Simulation summary

Task: estimate the HSE12 result for the (010) surface of CaPb2Te3 (space group Immm) (9.6 Å film).
Answer: E_vac − E_VBM 4.93 eV

Q: What does SCAN give for a neutral vacancy on the Mo sublattice (site 2 of 3) in vanadium molybdenum gallium carbide VMo3Ga2C2 (space group P3m1, #156) (32-atom cell) (remark: doubtful: the average over energy may be far from the value at the Fermi level itself, and can even change the other way)?
A: The density of electronic states g(E) within roughly 0.4 eV on either side of the Fermi level is 0.538 states/eV per atom.

Q: What does MACE-MPA-0 (machine-learned potential) give for a neutral vacancy on the Pt sublattice (site 2 of 3) in Pt5Sn intermetallic (space group Cmmm, #65) (36-atom cell, Sn-rich)?
A: The formation energy E_f is 0.66 eV.

Task: estimate the MACE-MPA-0 (machine-learned potential) result for the (001) surface plane of MnBiSe2Br (space group Pnma, #62) (12.7 Å film) (remark: not the ground state).
Answer: surface formation energy 0.25 J m⁻²

Q: What does DFT-r2SCAN give for Y6RuGa2 intermetallic (space group P-62m, #189)?
A: The volume per atom is 25.7 Å³ per atom.

Task: estimate the PET-MAD-S 1.6 (machine-learned potential) result for Ag4Zn4In3Ga (space group P3m1).
Answer: Voigt–Reuss–Hill shear modulus 9.30 GPa, Young's modulus E in the Hill approximation 26.64 GPa, elastic tensor component C11 70.24 GPa, elastic tensor component C12 60.46 GPa, elastic tensor component C13 56.92 GPa and elastic tensor component C33 116.3 GPa

Q: What does DFT-PBEsol give for V substituting for Ti (5-fold site) in Ti5P3 (space group P63/mcm) (1 in 20)?
A: The density of electronic states g(E) within roughly 0.4 eV on either side of the Fermi level is 0.844 states/eV per atom.

Task: estimate the DFT-PBEsol result for a C dopant on a B site in barium platinum boride Ba3Pt7B2 (space group C2/m, #12) (1 in 6).
Answer: density of electronic states g(E) within roughly 0.4 eV on either side of the Fermi level 0.319 states/eV per atom